With PBE, we obtain for a two-dimensional structure of AsSbSTe2 (biaxial strain ε∥ = +0.8%) (remark: doubtful) an electron affinity χ of 5.1 eV.
With HSE06@PBE, we obtain for a two-dimensional structure of ordered PbS0.5Se0.5 an electron affinity χ of 2.8 eV.